Al2PAs (R3m), +2.4% biaxial strain in the (0001) plane, other dimensions held by PET-MAD-S 1.6 (machine-learned potential) (remark: without LO-TO splitting) -> highest zone-center phonon 397 cm-1